1. zinc-blende cadmium(II) selenide, (110) biaxial strain, ε_∥ = +2%, ε_⊥ = 0: DFT-LDA elastic strain energy 7.939 meV atom⁻¹, average in-plane stress (tensile positive) 2.418 GPa
2. Sc2InN3 (P-3m1), under uniaxial strain of -0.5% in the [0001] direction: rSCAN elastic strain energy 0.356 meV atom⁻¹, σ_uniaxial (tensile > 0) -1.869 GPa
3. AgPS (Pnma), +2.4% equibiaxial strain in (001): PET-OMAD-S (machine-learned potential) elastic strain energy 4.827 meV atom⁻¹, average in-plane stress (tensile positive) 1.576 GPa
4. TaNbAs4 (Cm), uniaxial [001] strain of +3%, laterally clamped: GGA-PBEsol elastic strain energy 13.15 meV atom⁻¹, σ_uniaxial (tensile > 0) 7.694 GPa
5. monoclinic bismuth sesquioxide, -0.8% equibiaxial strain in (001): CHGNet 0.3.0+D3(BJ) (machine-learned potential) (remark: doubtful: it relaxed to a cell whose proportions differ from the given one's by over 8%) elastic strain energy 0.628 meV atom⁻¹, average in-plane stress (tensile positive) -0.758 GPa
6. Mg4Si3GeN8 (P1), under uniaxial strain of +2.4% in the [010] direction: r²SCAN elastic strain energy 4.873 meV atom⁻¹, σ_uniaxial (tensile > 0) 6.053 GPa
7. Rb2LiIrBr6 (P-3m1), -1.2% equibiaxial strain in (11-20): rev-vdW-DF2 elastic strain energy 0.999 meV atom⁻¹, average in-plane stress (tensile positive) -0.414 GPa
8. IrIn2 (C2/m), +3% biaxial strain in the (001) plane: r²SCAN (remark: doubtful) elastic strain energy 10.94 meV atom⁻¹
9. SnGe5S2Te4 (Cm), under uniaxial strain of -1% in the [100] direction: GGA-PBEsol elastic strain energy 0.525 meV atom⁻¹, σ_uniaxial (tensile > 0) -0.741 GPa
10. fluorite-type platinum dialuminide (Fm-3m), +3.38% [001]/[110] shear strain: PET-MAD-S 1.6 (machine-learned potential) elastic strain energy 2.392 meV atom⁻¹, tangential stress 1.258 GPa
11. VCoSi (F-43m), +0.8% biaxial strain in the (001) plane: r²SCAN elastic strain energy 1.944 meV atom⁻¹, average in-plane stress (tensile positive) 3.026 GPa
12. stannite Cu2HgGeS4 (I-42m), -0.5% equibiaxial strain in (110): GGA-PBEsol elastic strain energy 0.419 meV atom⁻¹, average in-plane stress (tensile positive) -0.692 GPa
13. monoclinic gallium monotelluride (C2/m), under uniaxial strain of +3% in the [010] direction: r2SCAN+D3(BJ) elastic strain energy 5.443 meV atom⁻¹, σ_uniaxial (tensile > 0) 1.863 GPa
14. gallium sesquitelluride (I41md), (001) biaxial strain, ε_∥ = +1.5%, ε_⊥ = 0: PET-MAD-S 1.6 (machine-learned potential) elastic strain energy 2.967 meV atom⁻¹, average in-plane stress (tensile positive) 0.869 GPa
15. zinc monoxide (R3m), under uniaxial strain of +4.5% in the [0001] direction: Tersoff (force field) elastic strain energy 11.36 meV atom⁻¹, σ_uniaxial (tensile > 0) 6.996 GPa
16. wurtzite zinc monosulfide, +4.5% [0001]/[11-20] shear strain: Stillinger-Weber (force field) elastic strain energy 2.750 meV atom⁻¹, tangential stress 1.010 GPa
17. Au2Cu2SnSb (I4mm), -2% equibiaxial strain in (001): MACE-MPA-0 (machine-learned potential) elastic strain energy 3.896 meV atom⁻¹, average in-plane stress (tensile positive) -1.680 GPa
18. Cs3TlF4 (R3m), -1% equibiaxial strain in (0001): optB88-vdW elastic strain energy 0.578 meV atom⁻¹, average in-plane stress (tensile positive) -0.366 GPa
19. MgCd2O3 (P-3m1), -1.5% equibiaxial strain in (0001): GGA-PBEsol elastic strain energy 4.295 meV atom⁻¹, average in-plane stress (tensile positive) -3.756 GPa
20. lead(II) metasilicate (Pm-3m), -1.5% equibiaxial strain in (001): PET-OMat-S (machine-learned potential) elastic strain energy 3.809 meV atom⁻¹, average in-plane stress (tensile positive) -3.904 GPa
21. Mg2CdZn2Se5 (R3m), +0.5% equibiaxial strain in (0001): r²SCAN elastic strain energy 0.402 meV atom⁻¹, average in-plane stress (tensile positive) 0.504 GPa
22. Sc3ZnAl2 (P4/mmm), -3% equibiaxial strain in (110): MACE-MPA-0 (machine-learned potential) elastic strain energy 20.65 meV atom⁻¹, average in-plane stress (tensile positive) -6.030 GPa
23. Ga2NSb (Pmc21), +2.4% uniaxial strain along [100]: PET-OMat-S (machine-learned potential) elastic strain energy 1.632 meV atom⁻¹, σ_uniaxial (tensile > 0) 1.142 GPa
24. ZnHfO3 (R3c), under uniaxial strain of +1.5% in the [1-100] direction: GGA-PBEsol elastic strain energy 1.668 meV atom⁻¹, σ_uniaxial (tensile > 0) 3.110 GPa
25. Al3NPAs (P3m1), +1% equibiaxial strain in (11-20): r²SCAN elastic strain energy 1.852 meV atom⁻¹, average in-plane stress (tensile positive) 1.717 GPa
26. Sr2H4SeS3 (Cm), under uniaxial strain of -2% in the [001] direction: rVV10 elastic strain energy 0.506 meV atom⁻¹, σ_uniaxial (tensile > 0) -0.341 GPa
27. A15 V3Ge (Pm-3n), +1.2% uniaxial strain along [110]: SevenNet-0 (machine-learned potential) elastic strain energy 0.826 meV atom⁻¹, σ_uniaxial (tensile > 0) 1.642 GPa
28. Y2LuAlO6 (R-3), -1% equibiaxial strain in (10-10): r²SCAN elastic strain energy 2.190 meV atom⁻¹, average in-plane stress (tensile positive) -2.938 GPa
29. Sn2GeSi (Pmm2), +1.5% equibiaxial strain in (001): GFN1-xTB (tight binding) elastic strain energy 2.808 meV atom⁻¹, average in-plane stress (tensile positive) 1.089 GPa
30. SrCaBr2 (R-3m), under uniaxial strain of -3% in the [1-100] direction: PET-OMat-S (machine-learned potential) elastic strain energy 2.115 meV atom⁻¹, σ_uniaxial (tensile > 0) -0.522 GPa
31. MgLiCuSnS4 (I-4), +1% equibiaxial strain in (001): SevenNet-l3i5 (machine-learned potential) elastic strain energy 0.746 meV atom⁻¹, average in-plane stress (tensile positive) 0.542 GPa
32. chalcopyrite silver indium ditelluride, under uniaxial strain of +1.5% in the [110] direction: r²SCAN elastic strain energy 0.924 meV atom⁻¹, σ_uniaxial (tensile > 0) 0.578 GPa